Relaxed structures from a DFT study of the etch step *Ti + *OH + HCl(g) → *Ti-Cl + H2O(g) (HCl turning OH into H2O; once the site has reacted with 1 HCl) on bare anatase TiO2(101)

They can include metastable forms and reference structures, such as a clean host or a free molecule. Learned potentials proposed many of the starting structures, and made any amorphous part.

A slab (Cl2O95Ti48), relaxed in r2SCAN+rVV10 with the first 36 atoms held:
145
Lattice="11.3252 0 0 0 10.2475 0 0 0 30" pbc="T T F"
O 3.773 1.525 6
O 7.548 1.525 6
O 11.323 1.525 6
O 1.885 6.649 6
O 5.661 6.649 6
O 9.436 6.649 6
O 1.886 3.627 6.66
O 5.661 3.627 6.66
O 9.436 3.627 6.66
O 3.773 8.751 6.66
O 7.548 8.751 6.66
O 11.323 8.751 6.66
Ti 3.774 3.12 6.878
Ti 7.549 3.12 6.878
Ti 11.324 3.12 6.878
Ti 1.886 8.243 6.878
Ti 5.661 8.243 6.878
Ti 9.436 8.243 6.878
Ti 3.773 0.345 7.408
Ti 7.548 0.345 7.408
Ti 11.323 0.345 7.408
O 3.773 5.083 7.402
O 7.548 5.083 7.402
O 11.323 5.083 7.402
Ti 1.885 5.469 7.408
Ti 5.66 5.469 7.408
Ti 9.435 5.469 7.408
O 1.886 10.207 7.402
O 5.661 10.207 7.402
O 9.436 10.207 7.402
O 3.773 2.171 8.378
O 7.549 2.171 8.378
O 11.324 2.171 8.378
O 1.886 7.295 8.378
O 5.661 7.295 8.378
O 9.436 7.295 8.378
O 7.549 10.167 9.447
O 1.886 5.031 9.467
O 5.659 5.038 9.452
O 9.439 5.038 9.453
O 3.774 10.168 9.452
O 11.322 10.169 9.453
Ti 3.776 1.672 10.32
Ti 7.549 1.673 10.319
Ti 11.322 1.671 10.32
Ti 1.887 6.777 10.306
Ti 5.661 6.793 10.32
Ti 9.438 6.793 10.321
O 1.886 2.075 10.37
O 5.66 2.073 10.37
O 9.437 2.074 10.37
O 0.003 7.188 10.375
O 3.77 7.188 10.375
O 7.549 7.193 10.369
O 1.886 8.687 10.929
O 5.659 8.69 10.935
O 9.439 8.69 10.935
O 0 3.564 10.96
O 3.772 3.563 10.96
O 7.549 3.566 10.955
Ti 1.885 3.928 11.034
Ti 5.661 3.953 10.999
Ti 9.436 3.953 10.999
Ti 0.004 9.071 10.994
Ti 3.767 9.072 10.993
Ti 7.548 9.073 10.986
O 0.014 0.62 11.847
O 3.757 0.62 11.847
O 7.549 0.614 11.837
O 5.664 5.736 11.842
O 9.434 5.736 11.842
O 1.886 5.724 11.853
O 0.005 8.67 12.948
O 3.767 8.67 12.948
O 7.549 8.665 12.947
O 1.886 3.511 13.031
O 5.645 3.535 12.968
O 9.453 3.535 12.969
Ti 3.777 0.211 13.806
Ti 7.547 0.209 13.8
Ti 11.32 0.212 13.806
O 9.441 0.603 13.85
Ti 1.887 5.305 13.766
Ti 5.665 5.325 13.813
Ti 9.435 5.323 13.815
O 1.886 0.606 13.913
O 5.657 0.602 13.85
O 0.004 5.702 13.858
O 3.768 5.703 13.858
O 7.549 5.703 13.861
O 7.549 2.088 14.42
O 1.886 7.206 14.42
O 5.662 7.207 14.41
O 9.436 7.206 14.41
O 0.002 2.07 14.52
O 3.771 2.07 14.52
Ti 5.662 2.488 14.504
Ti 9.431 2.486 14.504
Ti 0.005 7.597 14.468
Ti 3.765 7.595 14.468
Ti 7.548 7.61 14.475
Ti 1.884 2.437 14.651
O 3.783 9.36 15.326
O 7.549 9.366 15.326
O 11.315 9.359 15.326
O 1.887 4.278 15.387
O 5.658 4.251 15.354
O 9.438 4.252 15.354
O 5.723 2.014 16.441
O 9.375 2.014 16.44
O 3.797 7.13 16.407
O 7.549 7.121 16.423
O 11.301 7.13 16.407
O 1.888 2.096 16.669
Ti 1.888 3.895 17.258
Ti 3.828 8.974 17.339
Ti 11.269 8.974 17.34
O 5.683 9.349 17.333
O 9.415 9.348 17.334
O 1.887 9.397 17.341
Ti 5.659 3.847 17.402
Ti 9.441 3.848 17.403
O -0.001 4.249 17.384
O 3.774 4.249 17.384
O 7.549 4.231 17.393
Ti 7.549 8.943 17.385
Ti 5.685 1.071 17.945
Ti 9.413 1.07 17.944
Ti 0.002 6.21 17.929
Ti 3.772 6.211 17.929
Ti 7.549 6.178 17.933
O 3.823 0.562 18.084
O 11.275 0.561 18.087
O 1.887 5.761 18.091
O 7.549 0.529 18.195
O 5.665 5.684 18.16
O 9.433 5.684 18.16
Ti 1.887 0.795 18.261
O 5.65 2.672 18.809
O 9.448 2.672 18.809
O 3.805 7.825 18.765
O 7.549 7.787 18.797
O 11.292 7.825 18.765
Cl 1.886 2.954 19.47
Cl 1.886 10.17 20.334
